1. Ga12Al11ReN24 [R3]: r2SCAN meta-GGA modulus of rigidity 112 GPa, Young's modulus (Y) 284 GPa
2. LaYO2 [R-3m, #166]: DFT (PBEsol) modulus of rigidity 44 GPa, Young's modulus (Y) 116 GPa
3. Au2TeO6 [P21/c, #14]: r²SCAN+D4 modulus of rigidity 56 GPa, Young's modulus (Y) 145 GPa
4. Ti3CN [P3112, #151]: r2SCAN meta-GGA modulus of rigidity 132 GPa, Young's modulus (Y) 324 GPa
5. NiCu2Zn2 [I4/mmm, #139]: r2SCAN meta-GGA modulus of rigidity 55 GPa, Young's modulus (Y) 146 GPa
6. HfPd7 [Fm-3m, #225]: r2SCAN meta-GGA modulus of rigidity 61 GPa, Young's modulus (Y) 164 GPa
7. La3GaHf5Se3S10 [C2/m, #12]: DFT (PBEsol) modulus of rigidity 22 GPa, Young's modulus (Y) 58 GPa
8. In3BiSe [P21/m]: r²SCAN+rVV10 modulus of rigidity 16 GPa, Young's modulus (Y) 39 GPa
9. CuBeGePN4 [I-4, #82]: r2SCAN meta-GGA modulus of rigidity 128 GPa, Young's modulus (Y) 321 GPa
10. Mo2Re2O13 [Cmc21, #36]: r²SCAN+U+rVV10 modulus of rigidity 35 GPa, Young's modulus (Y) 81 GPa
11. SrMg2Br6 [P-31m, #162]: r2SCAN meta-GGA modulus of rigidity 13 GPa, Young's modulus (Y) 34 GPa
12. Nb6Ni16Ge3As4 [R-3m, #166]: r2SCAN meta-GGA modulus of rigidity 79 GPa, Young's modulus (Y) 211 GPa
13. Hf6C5O [C2/m, #12]: r2SCAN meta-GGA modulus of rigidity 191 GPa, Young's modulus (Y) 454 GPa
14. SbAsO4 [P21/m, #11]: r²SCAN+D4 modulus of rigidity 21 GPa, Young's modulus (Y) 53 GPa
15. TlInBr3 [P21/c, #14]: r²SCAN+rVV10 modulus of rigidity 4 GPa, Young's modulus (Y) 10 GPa
16. Ta49Si23 [P422, #89]: r2SCAN meta-GGA modulus of rigidity 116 GPa, Young's modulus (Y) 298 GPa
17. Sr5PtBi3 [P63/mcm, #193]: r²SCAN+rVV10 modulus of rigidity 19 GPa, Young's modulus (Y) 49 GPa
18. LuF3 [P-3c1]: r2SCAN meta-GGA modulus of rigidity 63 GPa, Young's modulus (Y) 166 GPa
19. Li4Mg9Ta2O16 [R-3m, #166]: r2SCAN meta-GGA modulus of rigidity 82 GPa, Young's modulus (Y) 202 GPa
20. Sr2DySbO6 [P21/c]: r2SCAN meta-GGA modulus of rigidity 79 GPa, Young's modulus (Y) 201 GPa
21. V6IrSn [Pm-3]: r2SCAN meta-GGA modulus of rigidity 96 GPa, Young's modulus (Y) 249 GPa
22. TiMo5HTe8 [P31]: r2SCAN meta-GGA modulus of rigidity 18 GPa, Young's modulus (Y) 47 GPa
23. NiIn2 [Fddd]: r2SCAN meta-GGA modulus of rigidity 36 GPa, Young's modulus (Y) 97 GPa
24. SrSmInSeS3 [Pnma, #62]: r²SCAN+rVV10 modulus of rigidity 31 GPa, Young's modulus (Y) 80 GPa
25. LaFeOsSi2 [I-4m2, #119]: r2SCAN meta-GGA modulus of rigidity 74 GPa, Young's modulus (Y) 185 GPa
26. Ga7P7H3Cl3 [Cm, #8]: r²SCAN+rVV10 modulus of rigidity 24 GPa, Young's modulus (Y) 61 GPa
27. Ca6Nb10C15 [Im-3m, #229]: r2SCAN meta-GGA modulus of rigidity 143 GPa, Young's modulus (Y) 346 GPa
28. ZnGa26N27 [F-43m]: r2SCAN meta-GGA modulus of rigidity 100 GPa, Young's modulus (Y) 255 GPa
29. Li3Mg22ZrGe13 [R3, #146]: r2SCAN meta-GGA modulus of rigidity 40 GPa, Young's modulus (Y) 95 GPa
30. SrLa2AlThN3 [I4mm, #107]: r2SCAN meta-GGA modulus of rigidity 38 GPa, Young's modulus (Y) 92 GPa
31. irarsite (IrAsS) [P213, #198]: r²SCAN+rVV10 modulus of rigidity 125 GPa, Young's modulus (Y) 307 GPa
32. Al17O21N3 [Cm, #8]: r²SCAN+rVV10 modulus of rigidity 132 GPa, Young's modulus (Y) 331 GPa